DFT results

WO2(C7H4O3)(OH)(H2O)⁻ (aq), distorted octahedral, singlet, ligand bound by 1 carboxyl O and 1 phenolic O; ligand, in any protonation state: salicylate by ωB97M-V/SMD//B3LYP-D4 with no outer waters → IAO net charge q(W) 2.05 e, intrinsic atomic orbital charge on the salicylate ligand -1.23 e, q_IAO(H2O ligand) 0.11 e, average IAO charge per oxo ligand -0.75 e, OH ligand charge (IAO) -0.43 e, IAO charge on the most positive H 0.430 e
[WF2(OH)4]²⁻ anion in water, octahedral, spin multiplicity 3 by ωB97M-V/SMD//B3LYP-D4 with no outer waters → IAO net charge q(W) 1.77 e, ⟨q_IAO⟩ of the F ligands -0.71 e, IAO charge per coordinated OH group (avg.) -0.59 e, IAO charge on the most positive H 0.378 e, atomic spin population of tungsten 1.83